First-principles data

* rhombohedral In4AgI5 (R-3m): PBEsol0 computed smallest direct gap 2.094 eV, shear modulus (Hill average) 4.86 GPa, Young's modulus (Hill average) 13.53 GPa, elastic constant C11 24.08 GPa, elastic constant C12 18.64 GPa, elastic constant C13 18.84 GPa
* rhombohedral ordered In0.5Ga0.5F3 (R-3): r2SCAN+D3(BJ) mean electron mass 0.50 electron masses
* trigonal ordered TiSnS3.5Se0.5 (P3m1): PET-OMAD-S+D3(BJ) (machine-learned potential) volume 19 Å³ per atom
* SnCsI2Br perovskite (P4/mmm): r2SCAN energy of formation -1.3 eV per atom
* trigonal Sn3TaSSe7 (P3m1), (0001) plane strained biaxially by +1%: r2SCAN+D3(BJ) volume 25 Å³ per atom
* rhombohedral MnCa2I6 (R-3): DD-RSH-CAM largest spin moment on one atom 4.677 μB
* orthorhombic Sn3Fe2Mn (Cmmm): LDA net moment 0.9 μB per atom
* trigonal ordered Ga0.625Al0.375Te0.375Se0.625 (P3m1): GW (G0W0 from r2SCAN) computed band gap 1.5 eV